B4GaHf (Immm), same cell size and shape as AlGaB4
functional: MS2
density of states within about 0.2 eV of the Fermi energy: 0.173 states/eV per atom

C5H8F4N2O (C2/c), under biaxial strain of +1.5% in the (001) plane
functional: DFT-LDA
calculated bandgap energy: 3.94 eV

As3Co4Eu (P4/mmm)
functional: HSE06 hybrid DFT
remark: doubtful: it includes the strain energy of another functional's geometry
E_f: -0.19 eV per atom

CaNaSb (F-43m)
functional: N12
electron band mass: 0.55 mₑ

Ge2PtSr (R-3m)
functional: DFT (PBEsol)
density of states within about 0.2 eV of the Fermi energy: 0.308 states/eV per atom
avg. Fermi velocity vF: 7.078 10⁵ m/s

Hf4GaS8 (F-43m)
functional: DFT (PBEsol)
V/N: 20.7 Å³/atom

Bi3Cd4Na (P4/mmm)
functional: MACE-MPA-0 (machine-learned potential)
E_f: -0.05 eV per atom

Bi3InS6 (R3m)
functional: DFT-LDA
V/N: 23.7 Å³/atom

Mo5NiPtTi (Pmm2)
functional: EAM (force field)
bulk modulus: 208 GPa

CoTa7 (Pm-3)
functional: optB88-vdW
density of states within about 0.2 eV of the Fermi energy: 1.023 states/eV per atom

C3H12InN (R3m)
functional: RS-DDH
calculated bandgap energy: 7.49 eV

Ag2AuIn (P4/mmm)
functional: HSE06 hybrid DFT
calculated bandgap energy: 0.00 eV

Bi2FNaS3 (P2_1/m)
functional: PBEsol+D3
E_f: -1.15 eV per atom

Be3Cd5S7Te (Cm), uniaxially strained by -2% along [010]
functional: HSE06 hybrid DFT
unit-cell parameter a: 13.95 angstrom
b-axis length: 7.658 angstrom
lattice parameter c: 6.431 angstrom
crystallographic density Dx: 4.548 g cm⁻³
average nearest-neighbor distance: 2.269 angstrom
minimum distance from Be to its nearest neighbors: 2.060 angstrom

Al2MnNi (P4/mmm)
functional: DFT (PBEsol)
calculated bandgap energy: 0.00 eV

rutile-type O2Zr
functional: DFT (PBEsol)
unit-cell parameter a: 4.854 angstrom
lattice parameter c: 3.243 angstrom
crystallographic density Dx: 5.356 g cm⁻³
average nearest-neighbor distance: 2.098 angstrom
experiment: O2Zr (baddeleyite, P21/c): density 5.826 g/cm³

Ag2PtSn4 (C2/m)
functional: rev-vdW-DF2
E_f: -0.09 eV per atom

MgAg2SiSe4 (I-42m)
functional: DFT (PBEsol)
bulk modulus: 57 GPa

InNi3Sn2 (Cmcm)
functional: BEEF-vdW
V/N: 18.1 Å³/atom

O9Sc2Sr3Zr (P-3m1), same cell size and shape as Ba3Sc2ZrO9
functional: r2SCAN meta-GGA
density of states within about 0.4 eV of the Fermi energy: 0.732 states/eV per atom

Ta3Sn (Pm-3n), at 8 GPa
functional: r2SCAN meta-GGA
calculated bandgap energy: 0.00 eV
experiment: Ta3Sn (A15, Pm-3n) at ambient pressure: band gap 0 eV (a metal, no gap)

Fe3Co4Ni5 (Pmm2)
functional: TPSS
net magnetic moment μ: 1.46 μB/atom

NiPt2Cu3 (Pmmm)
functional: DFT-LDA
net magnetic moment μ: 0.14 μB/atom

Al6AsP5 (Cm), -2% uniaxial strain along [001]
functional: r2SCAN meta-GGA
unit-cell parameter a: 6.727 angstrom
b-axis length: 11.76 angstrom
lattice parameter c: 6.607 angstrom
crystallographic density Dx: 2.625 g cm⁻³
average nearest-neighbor distance: 2.361 angstrom
minimum distance from As to its nearest neighbors: 2.419 angstrom